| Compound | System | Method | Remark | Result |
|---|---|---|---|---|
| Si28B24N54C8H10 model of amorphous SiBCN with 8 at.% hydrogen | reaction Si-C + NH3 → Si-NH2 + H-C of one molecule with one Si-C bond, one bond chosen as representative, 1.88 Å long, coordination 3 N + 1 C at the attacked Si and 1 B + 3 Si at the leaving C, angles to the bond at that C 77°, 99°, 115° | r2SCAN+rVV10 | the glass is a bond-switching model; this glass's gap and easiest reactions may be those of defects | calculated zone-center band gap of the bare supercell before adding the molecule 2.51 eV; calculated band gap E_g of the simulation cell (Γ point, pre-reactive complex) 2.68 eV; calculated E_g (supercell, Γ, product state) 2.63 eV |
| silicon oxycarbide (amorphous, 9 at% C, 0 at% H, model formula Si42C10O64) | reaction Si-C + NH3 → Si-NH2 + H-C of one molecule with one Si-C bond, for a single site chosen for its low-energy transition state, bond length 2.05 Å, the Si under attack bound to 2 O and 2 C and the departing C to 4 Si, Si–C–Si angles to the bond 100°, 101° and 113° | r2SCAN+rVV10 | the glass is a bond-switching model | calculated zone-center band gap of the bare supercell before adding the molecule 5.06 eV; calculated band gap E_g of the simulation cell (Γ point, pre-reactive complex) 4.71 eV; calculated transition-state band gap at Γ 4.00 eV; calculated E_g (supercell, Γ, product state) 4.80 eV |
| Zn2SiO4 (amorphous) | reaction Si-O + H2O → Si-OH + H-O of one molecule with one Si-O bond, for cleavage of an individual 1.62 Å Si–O bond chosen for a low-lying transition state, target Si bearing 4 O, departing O shared by 1 Si and 2 Zn at 95° and 142° to that bond | PBE0-D3(BJ) on r2SCAN+rVV10 geometries | a learned potential made the glass | calculated zone-center band gap of the bare supercell before adding the molecule 4.84 eV; calculated band gap E_g of the simulation cell (Γ point, pre-reactive complex) 4.89 eV |
| SiOₓ (amorphous, x = 1.75, cell formula Si40O70) | reaction Si-O + HF → Si-F + H-O of one molecule with one Si-O bond, single typical site: bond length 1.62 Å, Si under attack with 4 O neighbors, departing O with 2 Si neighbors and a bond angle of 125° | PBE0-D3(BJ) on r2SCAN+rVV10 geometries | the glass is a bond-switching model; the attacked bond doesn't fully break | calculated transition-state band gap at Γ 6.75 eV; calculated E_g (supercell, Γ, product state) 6.66 eV |
| Al2O3 (amorphous) | reaction Al-O + HCl → Al-Cl + H-O of one molecule with one Al-O bond, attack at the Al of one AlO5 unit, 1.83 Å bond taken as typical, leaving O shared by 3 Al at 98° and 107° to this bond | PBE0-D3(BJ) on r2SCAN+rVV10 geometries | a learned potential made the glass | calculated zone-center band gap of the bare supercell before adding the molecule 6.29 eV |
| amorphous HfO2 | reaction Hf-O + H2 → Hf-H + H-O of one molecule with one Hf-O bond, at one 2.17 Å bond picked as typical, with the attacked Hf bonded to 7 O, and the leaving O to 4 Hf at angles of 101°, 106° and 130° to the bond | PBE0-D3(BJ) on r2SCAN+rVV10 geometries | a learned potential made the glass | calculated zone-center band gap of the bare supercell before adding the molecule 6.33 eV; calculated band gap E_g of the simulation cell (Γ point, pre-reactive complex) 6.35 eV |
| amorphous SiOCN with 11% H (modelled as Si40O40N18C10H14) | reaction Si-N + NH3 → Si-NH2 + H-N of one molecule with one Si-N bond, at one 1.75 Å bond picked for a low transition state and for a low product, with the attacked Si bonded to 2 O and 2 N, and the leaving N to 3 Si at angles of 125° and 126° to the bond | PBE0-D3(BJ) on r2SCAN+rVV10 geometries | the glass is a bond-switching model | calculated zone-center band gap of the bare supercell before adding the molecule 6.04 eV; calculated band gap E_g of the simulation cell (Γ point, pre-reactive complex) 6.04 eV; calculated transition-state band gap at Γ 6.05 eV; calculated E_g (supercell, Γ, product state) 6.04 eV |
| HfSiO4 (amorphous) | reaction Si-O + H2O → Si-OH + H-O of one molecule with one Si-O bond, for cleavage of an individual 1.65 Å Si–O bond chosen for a low-lying transition state, target Si bearing 4 O, departing O shared by 1 Si and 2 Hf at 102° and 127° to that bond | PBE0-D3(BJ) on r2SCAN+rVV10 geometries | a learned potential made the glass | calculated zone-center band gap of the bare supercell before adding the molecule 6.72 eV; calculated band gap E_g of the simulation cell (Γ point, pre-reactive complex) 6.90 eV |
| SiO2 (amorphous) | reaction Si-O + NH3 → Si-NH2 + H-O of one molecule with one Si-O bond, one site chosen for a low-lying TS, d(Si–O) = 1.63 Å, ∠Si–O–Si = 143°, 4 O on the attacked Si, 2 Si on the leaving O | PBE0-D3(BJ) on r2SCAN+rVV10 geometries | a learned potential made the glass | calculated zone-center band gap of the bare supercell before adding the molecule 8.24 eV; calculated band gap E_g of the simulation cell (Γ point, pre-reactive complex) 7.61 eV; calculated transition-state band gap at Γ 7.06 eV; calculated E_g (supercell, Γ, product state) 7.34 eV |
| sp²-hybridized amorphous BN | reaction B-N + NH3 → B-NH2 + H-N of one molecule with one B-N bond, attack at the B of one BN3 unit, 1.46 Å bond taken as typical, leaving N shared by 3 B at 106° and 128° to this bond | PBE0-D3(BJ) on r2SCAN+rVV10 geometries | the glass is a bond-switching model | calculated zone-center band gap of the bare supercell before adding the molecule 4.03 eV; calculated E_g (supercell, Γ, product state) 4.20 eV |
| OSG (SiCOH) with one methyl group per Si atom (modeled as Si22C22O33H66) | reaction Si-O + H2O → Si-OH + H-O of one molecule with one Si-O bond, a single typical 1.63 Å bond between the attacked Si (bound to 3 O, 1 C) and the leaving O (bound to 2 Si, bond angle 148°) | PBE0-D3(BJ) on r2SCAN+rVV10 geometries | the glass is a bond-switching model | calculated zone-center band gap of the bare supercell before adding the molecule 7.66 eV; calculated band gap E_g of the simulation cell (Γ point, pre-reactive complex) 7.60 eV; calculated transition-state band gap at Γ 7.53 eV; calculated E_g (supercell, Γ, product state) 7.66 eV |
| amorphous phosphosilicate with a 1:8 phosphorus-to-silicon atom ratio (represented by Si32P4O74) | reaction P-O + HF → P-F + H-O of one molecule with one P-O bond, local environment of one typical 1.55 Å bond: 4 O around the attacked P, 1 P and 1 Si around the departing O, with a 147° bond angle at the latter | PBE0-D3(BJ) on r2SCAN+rVV10 geometries | the glass is a bond-switching model; the highest of 3 saddles; the H passes by way of another atom; a higher saddle may lie on the way | calculated transition-state band gap at Γ 7.50 eV |